At the DFT (r2SCAN) level, Mg₄SbAsN [Cmcm] shows an atomic volume of 18.0 Å³/atom.

According to r2SCAN+D3(BJ), Ta4C2SeS3 [Pm] has an atomic volume of 16.2 Å³/atom.

According to DFT (r2SCAN), BaPtO3 [C2/m] has an atomic volume of 15.4 Å³/atom.

According to DFT (LDA), AlGaPAs [I-4m2] has an atomic volume of 17.1 Å³/atom.

According to EAM (force field), Co₂Pt₂Ni₇ [C2/m] has an atomic volume of 11.4 Å³/atom.

According to MACE-MPA-0 (machine-learned potential), MoIr₂Co [Ama2] has an atomic volume of 13.7 Å³/atom.

According to hybrid DFT (HSE06), VNbO4 [P2/c] has an atomic volume of 10.8 Å³/atom.

According to optB88-vdW, W2S3Se [P2/m] has an atomic volume of 19.2 Å³/atom.

At the DFT-PBEsol level, RhCoP [P4/nmm] shows an atomic volume of 11.6 Å³/atom.

According to DFT (LDA), Nb₂Mo₂Co₃ [P3m1] has an atomic volume of 13.3 Å³/atom.

According to PET-OMAD-S (machine-learned potential), YAu4 [C2/m] has an atomic volume of 18.4 Å³/atom.

According to DFT-PBEsol, RuSnPb [Ima2] has an atomic volume of 20.3 Å³/atom.